Calculated properties

We ran DFT-LDA on TiNb4 (R-3m, #166) and found that its electronic density of states near the Fermi level (within about 0.2 eV) is 1.570 states/eV per atom.
We ran rVV10 on RuSF (P3m1, #156) and found that its electronic density of states near the Fermi level (within about 0.2 eV) is 0.832 states/eV per atom, its Fermi velocity averaged over the Fermi surface is 1.416 10⁵ m/s, its degree of spin polarisation around EF is -37.88 % and its maximum atom-resolved spin moment is 0.361 μ_B.
When Zn5Cu4 (I4/mmm, #139) (at 12 GPa) is calculated with DFT-LDA, the electronic density of states near the Fermi level (within about 0.2 eV) is 0.205 states/eV per atom.
We ran LAK on Ti (Fddd, #70) and found that its electronic density of states near the Fermi level (within about 0.2 eV) is 1.834 states/eV per atom and its Fermi velocity averaged over the Fermi surface is 2.337 10⁵ m/s.
When Fe3CoNi2 (P4/mmm, #123) is calculated with GGA-PBEsol, the electronic density of states near the Fermi level (within about 0.2 eV) is 0.946 states/eV per atom, the degree of spin polarisation around EF is -33.71 %, the shear modulus (VRH average) is 87.20 GPa, the E_VRH is 227.4 GPa, the single-crystal elastic constant C11 is 344.4 GPa and the single-crystal elastic constant C12 is 52.03 GPa.
When HfTiZn (P4/nmm, #129) is calculated with r²SCAN, the electronic density of states near the Fermi level (within about 0.2 eV) is 0.810 states/eV per atom.
When Bf-TiB is calculated with HSE, the electronic density of states near the Fermi level (within about 0.2 eV) is 0.335 states/eV per atom and the Fermi velocity averaged over the Fermi surface is 5.847 10⁵ m/s.
When NbRh2Zn (P4/mmm, #123) is calculated with HISS, the electronic density of states near the Fermi level (within about 0.2 eV) is 0.645 states/eV per atom and the Fermi velocity averaged over the Fermi surface is 5.238 10⁵ m/s.
When TiNbAl6 (P4/mmm, #123) is calculated with DFT-LDA, the electronic density of states near the Fermi level (within about 0.2 eV) is 0.289 states/eV per atom.
When Y3Ir2Pd (P4/mmm, #123) is calculated with r²SCAN (remark: doubtful), the electronic density of states near the Fermi level (within about 0.2 eV) is 0.458 states/eV per atom.
When RuPdInGa (Pmmm) is calculated with HSE, the electronic density of states near the Fermi level (within about 0.2 eV) is 0.288 states/eV per atom and the Fermi velocity averaged over the Fermi surface is 6.418 10⁵ m/s.
We ran vdW-DF2 on Rh2ZnIn (P4/mmm) and found that its electronic density of states near the Fermi level (within about 0.2 eV) is 0.394 states/eV per atom and its Fermi velocity averaged over the Fermi surface is 5.193 10⁵ m/s.